HSE06 run on La3AlO (Pm-3m) (remark: doubtful) finished: density of electronic states g(E) within roughly 0.2 eV on either side of the Fermi level = 0.389 states/eV per atom
PBEsol run on Ca3AlGa2Si2NbO14 (C2), -0.5% uniaxial strain along [100] finished: average volume per atom = 12.0 Å3/atom
PBEsol run on Ca2Ag2Al (Immm) (remark: without LO-TO splitting) finished: maximum zone-center phonon frequency (no LO-TO splitting) = 266 1/cm
PBEsol run on Mo2Si3C5 (R3m), +2% biaxial strain in the (0001) plane, other dimensions held finished: density of electronic states g(E) within roughly 0.2 eV on either side of the Fermi level = 0.363 states/eV per atom, energy relative to the unstrained structure = 13.99 meV per atom, avg. in-plane stress (+ = tension) = 9.539 GPa
r2SCAN run on In2Sc2Zr (I4/mmm) finished: average volume per atom = 23.5 Å3/atom
LDA (VWN) run on Zr2VC2N (P-3m1) finished: density of electronic states g(E) within roughly 0.2 eV on either side of the Fermi level = 0.240 states/eV per atom
HISS run on ScNi4Cu (F-43m), at 6 GPa finished: density of electronic states g(E) within roughly 0.2 eV on either side of the Fermi level = 0.386 states/eV per atom
PBEsol run on KLiSe (P4/nmm) finished: elastic modulus C33 = 40.20 GPa, elastic modulus C44 = 13.87 GPa, isotropic Poisson ratio (VRH) = 0.245, longitudinal sound velocity vl (polycrystalline) = 4.081 km s⁻¹, polycrystalline shear wave velocity = 2.370 km s⁻¹, Debye temperature from elastic constants = 272.2 K